Relaxed structures from a DFT study of atomic O adsorbed on Ru(10-15) precovered with 1.2 chd per nm²

They can include metastable forms and reference structures, such as a clean host or a free molecule. Learned potentials proposed many of the starting structures, and made any amorphous part.

A slab (C12H16ORu100), relaxed in rev-vdW-DF2 with the first 50 atoms held:
129
Lattice="14.2115 0 0 -6.4626 11.9131 0 0 0 25" pbc="T T F"
Ru 7.378 0.919 6
Ru 6.086 3.301 6
Ru 4.793 5.684 6
Ru 3.501 8.067 6
Ru 2.208 10.449 6
Ru 0.273 0.148 6.134
Ru -1.02 2.53 6.134
Ru -2.312 4.913 6.134
Ru -3.605 7.296 6.134
Ru -4.897 9.678 6.134
Ru 4.793 1.058 6.803
Ru 3.501 3.441 6.803
Ru 2.208 5.824 6.803
Ru 0.916 8.206 6.803
Ru -0.377 10.589 6.803
Ru 11.899 0.287 6.937
Ru 10.607 2.67 6.937
Ru 9.314 5.053 6.937
Ru 8.022 7.435 6.937
Ru 6.729 9.818 6.937
Ru 2.208 1.198 7.607
Ru 0.916 3.581 7.607
Ru -0.377 5.963 7.607
Ru -1.669 8.346 7.607
Ru -2.962 10.729 7.607
Ru 9.314 0.427 7.741
Ru 8.022 2.81 7.741
Ru 6.729 5.192 7.741
Ru 5.437 7.575 7.741
Ru 4.144 9.957 7.741
Ru -0.377 1.338 8.411
Ru -1.669 3.72 8.411
Ru -2.962 6.103 8.411
Ru -4.254 8.485 8.411
Ru -5.547 10.868 8.411
Ru 6.729 0.567 8.544
Ru 5.437 2.949 8.544
Ru 4.144 5.332 8.544
Ru 2.852 7.714 8.544
Ru 1.559 10.097 8.544
Ru 11.25 1.477 9.214
Ru 9.957 3.86 9.214
Ru 8.665 6.242 9.214
Ru 7.372 8.625 9.214
Ru 6.08 11.008 9.214
Ru 4.144 0.706 9.348
Ru 2.852 3.089 9.348
Ru 1.559 5.471 9.348
Ru 0.267 7.854 9.348
Ru -1.026 10.237 9.348
Ru 8.671 1.619 10.009
Ru 7.379 4.003 10.009
Ru 6.085 6.384 10.009
Ru 4.796 8.77 10.011
Ru 3.502 11.156 10.012
Ru 1.57 0.852 10.113
Ru 0.279 3.231 10.116
Ru -1.016 5.614 10.127
Ru -2.316 8.003 10.123
Ru -3.596 10.376 10.128
Ru 6.082 1.759 10.798
Ru 4.794 4.146 10.793
Ru 3.49 6.509 10.816
Ru 2.187 8.908 10.819
Ru 0.917 11.289 10.791
Ru 13.18 0.985 10.942
Ru 11.879 3.363 10.939
Ru 10.587 5.75 10.922
Ru 8.009 10.509 10.948
Ru 9.297 8.129 10.956
Ru 0.893 6.649 11.59
Ru -1.688 11.419 11.649
Ru 10.586 1.118 11.728
Ru 3.481 1.89 11.651
Ru 9.281 3.503 11.719
Ru 2.187 4.276 11.662
Ru 8 5.879 11.712
Ru 6.706 8.263 11.711
Ru -0.397 9.027 11.668
Ru 5.406 10.644 11.718
Ru 0.891 2.035 12.321
Ru -0.395 4.385 12.318
Ru -1.691 6.773 12.328
Ru -3.005 9.194 12.335
Ru -4.252 11.567 12.31
Ru 7.97 1.242 12.475
Ru 6.679 3.619 12.474
Ru 5.388 6.008 12.483
Ru 4.147 8.417 12.451
Ru 2.806 10.776 12.482
Ru 12.599 2.195 13.084
Ru 11.281 4.552 13.113
Ru 10.029 6.942 13.149
Ru 7.437 11.773 13.133
Ru 5.489 1.435 13.24
Ru 4.197 3.823 13.232
Ru 8.697 9.385 13.163
Ru 0.319 10.961 13.228
Ru 2.934 6.128 13.307
Ru 1.573 8.656 13.308
H -1.32 7.136 14.308
H 5.904 8.956 14.393
O 2.053 7.287 14.526
C 10.436 4.681 15.141
H 9.71 3.869 15.24
C -2.373 4.432 15.235
C 9.948 6.045 15.202
C -3.362 7.152 15.184
C 7.899 9.158 15.212
C -6 11.641 15.205
C 6.797 11.83 15.209
C -1.864 6.927 15.285
C 6.39 9.292 15.334
C -5.46 10.292 15.26
H 4.874 10.848 15.291
H 1.142 0.561 15.401
H 12.908 0.922 15.491
H 12.135 3.414 15.525
H -0.417 5.33 15.512
H 8.898 6.19 15.475
H -3.722 8.097 15.595
H 8.311 8.214 15.575
H -4.412 10.184 15.555
C 5.896 10.707 15.68
C -1.471 5.526 15.764
H -1.411 7.696 15.935
H 6.037 8.582 16.102
H 5.827 10.802 16.781
H -1.541 5.508 16.871

A slab (C12H16ORu100), relaxed in rev-vdW-DF2 with the first 50 atoms held:
129
Lattice="14.2115 0 0 -6.4626 11.9131 0 0 0 25" pbc="T T F"
Ru 7.378 0.919 6
Ru 6.086 3.301 6
Ru 4.793 5.684 6
Ru 3.501 8.067 6
Ru 2.208 10.449 6
Ru 0.273 0.148 6.134
Ru -1.02 2.53 6.134
Ru -2.312 4.913 6.134
Ru -3.605 7.296 6.134
Ru -4.897 9.678 6.134
Ru 4.793 1.058 6.803
Ru 3.501 3.441 6.803
Ru 2.208 5.824 6.803
Ru 0.916 8.206 6.803
Ru -0.377 10.589 6.803
Ru 11.899 0.287 6.937
Ru 10.607 2.67 6.937
Ru 9.314 5.053 6.937
Ru 8.022 7.435 6.937
Ru 6.729 9.818 6.937
Ru 2.208 1.198 7.607
Ru 0.916 3.581 7.607
Ru -0.377 5.963 7.607
Ru -1.669 8.346 7.607
Ru -2.962 10.729 7.607
Ru 9.314 0.427 7.741
Ru 8.022 2.81 7.741
Ru 6.729 5.192 7.741
Ru 5.437 7.575 7.741
Ru 4.144 9.957 7.741
Ru -0.377 1.338 8.411
Ru -1.669 3.72 8.411
Ru -2.962 6.103 8.411
Ru -4.254 8.485 8.411
Ru -5.547 10.868 8.411
Ru 6.729 0.567 8.544
Ru 5.437 2.949 8.544
Ru 4.144 5.332 8.544
Ru 2.852 7.714 8.544
Ru 1.559 10.097 8.544
Ru 11.25 1.477 9.214
Ru 9.957 3.86 9.214
Ru 8.665 6.242 9.214
Ru 7.372 8.625 9.214
Ru 6.08 11.008 9.214
Ru 4.144 0.706 9.348
Ru 2.852 3.089 9.348
Ru 1.559 5.471 9.348
Ru 0.267 7.854 9.348
Ru -1.026 10.237 9.348
Ru 8.67 1.623 10.013
Ru 7.378 4.007 10.007
Ru 6.088 6.389 10.01
Ru 4.796 8.764 10.01
Ru 3.502 11.15 10.011
Ru 1.567 0.851 10.121
Ru 0.273 3.237 10.128
Ru -1.011 5.611 10.129
Ru -2.31 7.995 10.107
Ru -3.6 10.38 10.119
Ru 6.068 1.76 10.813
Ru 4.795 4.141 10.794
Ru 3.497 6.523 10.799
Ru 2.207 8.91 10.792
Ru 0.905 11.276 10.816
Ru 13.176 0.984 10.922
Ru 10.597 5.748 10.947
Ru 9.301 8.129 10.942
Ru 8.003 10.51 10.94
Ru 11.877 3.364 10.959
Ru 0.897 6.656 11.649
Ru -1.697 11.413 11.594
Ru 10.578 1.114 11.715
Ru 3.488 1.884 11.666
Ru 9.292 3.495 11.711
Ru 2.181 4.265 11.656
Ru 7.996 5.885 11.716
Ru 6.709 8.263 11.728
Ru -0.395 9.046 11.662
Ru 5.405 10.649 11.717
Ru 0.892 2.009 12.333
Ru -0.411 4.429 12.333
Ru -1.671 6.798 12.312
Ru -2.988 9.188 12.312
Ru -4.269 11.53 12.316
Ru 8.025 1.268 12.448
Ru 6.685 3.625 12.483
Ru 5.383 6.011 12.474
Ru 4.095 8.384 12.475
Ru 2.804 10.774 12.483
Ru 12.609 2.174 13.149
Ru 10.026 7.013 13.134
Ru 8.722 9.344 13.084
Ru 7.402 11.697 13.115
Ru 4.205 3.821 13.23
Ru 11.285 4.622 13.164
Ru 2.899 6.195 13.238
Ru 1.615 8.588 13.232
Ru 5.446 1.502 13.304
Ru 0.353 10.895 13.309
H 1.236 2.352 14.356
H 8.504 4.219 14.416
O 5.948 0.145 14.525
C 6.521 11.808 15.128
C 12.497 1.26 15.192
C -0.812 2.365 15.199
C 10.505 4.408 15.221
C -3.384 6.889 15.197
C 9.414 7.085 15.218
H 5.793 10.997 15.209
C 7.921 11.557 15.244
C 0.685 2.137 15.324
C -2.848 5.538 15.255
H 7.488 6.113 15.326
H 11.442 1.404 15.447
C 8.997 4.55 15.352
H -2.699 7.721 15.381
H -1.798 5.428 15.543
H 9.073 8.093 15.5
H 8.212 10.536 15.53
H 2.124 0.53 15.557
H -1.176 3.307 15.612
H 10.914 3.464 15.588
C 8.514 5.968 15.703
C 1.068 0.731 15.797
H 1.123 2.899 15.993
H 8.646 3.842 16.123
H 8.46 6.066 16.805
H 0.981 0.702 16.902

A slab (C12H16ORu100), relaxed in rev-vdW-DF2 with the first 50 atoms held:
129
Lattice="14.2115 0 0 -6.4626 11.9131 0 0 0 25" pbc="T T F"
Ru 7.378 0.919 6
Ru 6.086 3.301 6
Ru 4.793 5.684 6
Ru 3.501 8.067 6
Ru 2.208 10.449 6
Ru 0.273 0.148 6.134
Ru -1.02 2.53 6.134
Ru -2.312 4.913 6.134
Ru -3.605 7.296 6.134
Ru -4.897 9.678 6.134
Ru 4.793 1.058 6.803
Ru 3.501 3.441 6.803
Ru 2.208 5.824 6.803
Ru 0.916 8.206 6.803
Ru -0.377 10.589 6.803
Ru 11.899 0.287 6.937
Ru 10.607 2.67 6.937
Ru 9.314 5.053 6.937
Ru 8.022 7.435 6.937
Ru 6.729 9.818 6.937
Ru 2.208 1.198 7.607
Ru 0.916 3.581 7.607
Ru -0.377 5.963 7.607
Ru -1.669 8.346 7.607
Ru -2.962 10.729 7.607
Ru 9.314 0.427 7.741
Ru 8.022 2.81 7.741
Ru 6.729 5.192 7.741
Ru 5.437 7.575 7.741
Ru 4.144 9.957 7.741
Ru -0.377 1.338 8.411
Ru -1.669 3.72 8.411
Ru -2.962 6.103 8.411
Ru -4.254 8.485 8.411
Ru -5.547 10.868 8.411
Ru 6.729 0.567 8.544
Ru 5.437 2.949 8.544
Ru 4.144 5.332 8.544
Ru 2.852 7.714 8.544
Ru 1.559 10.097 8.544
Ru 11.25 1.477 9.214
Ru 9.957 3.86 9.214
Ru 8.665 6.242 9.214
Ru 7.372 8.625 9.214
Ru 6.08 11.008 9.214
Ru 4.144 0.706 9.348
Ru 2.852 3.089 9.348
Ru 1.559 5.471 9.348
Ru 0.267 7.854 9.348
Ru -1.026 10.237 9.348
Ru 8.671 1.623 10.005
Ru 7.383 4.004 10.011
Ru 6.088 6.38 10.012
Ru 4.795 8.771 10.015
Ru 3.497 11.155 10.008
Ru 1.566 0.855 10.129
Ru 0.279 3.224 10.123
Ru -1.018 5.615 10.112
Ru -2.308 8 10.116
Ru -3.599 10.382 10.127
Ru 6.082 1.759 10.801
Ru 4.793 4.144 10.792
Ru 3.488 6.51 10.815
Ru 2.189 8.908 10.815
Ru 0.919 11.29 10.791
Ru 11.887 3.362 10.946
Ru 10.594 5.746 10.942
Ru 9.299 8.127 10.94
Ru 8.001 10.516 10.923
Ru 13.172 0.986 10.957
Ru 0.89 6.652 11.59
Ru 10.588 1.117 11.708
Ru 3.473 1.885 11.658
Ru 9.29 3.5 11.718
Ru 2.191 4.281 11.659
Ru 8.003 5.881 11.728
Ru 6.691 8.266 11.721
Ru -0.391 9.031 11.662
Ru 5.408 10.643 11.714
Ru -1.689 11.418 11.654
Ru 0.877 2.043 12.335
Ru -0.382 4.418 12.305
Ru -1.692 6.803 12.313
Ru -2.978 9.15 12.324
Ru -4.273 11.541 12.331
Ru 4.143 8.415 12.449
Ru 7.969 1.244 12.476
Ru 6.68 3.623 12.474
Ru 5.39 6.009 12.484
Ru 2.808 10.771 12.481
Ru 11.323 4.633 13.133
Ru 10.015 6.96 13.085
Ru 8.694 9.316 13.113
Ru 7.438 11.704 13.148
Ru 5.492 1.44 13.24
Ru 12.574 2.24 13.163
Ru 4.194 3.818 13.229
Ru 0.321 10.964 13.228
Ru 2.939 6.129 13.31
Ru 1.571 8.65 13.307
H 9.784 1.886 14.418
H -3.943 11.881 14.367
O 2.069 7.288 14.527
C 7.801 9.427 15.122
C 11.791 2.031 15.221
C -2.057 4.506 15.188
C 10.744 4.725 15.224
H 7.072 8.616 15.198
C 9.201 9.173 15.243
C 7.316 10.792 15.189
C -5.992 11.896 15.202
C -1.543 3.147 15.252
C -4.496 11.667 15.333
C 10.286 2.199 15.355
H 8.803 3.786 15.36
H -1.357 5.327 15.363
H 6.26 10.937 15.44
H -0.495 3.021 15.539
H 10.423 5.74 15.507
H 9.489 8.152 15.53
H 0.104 0.925 15.615
H 12.185 1.08 15.585
H -3.06 10.059 15.57
C 9.832 3.623 15.72
C -4.118 10.259 15.805
H 2.401 0.514 16.006
H 9.924 1.491 16.121
H 9.797 3.717 16.824
H -4.211 10.226 16.909
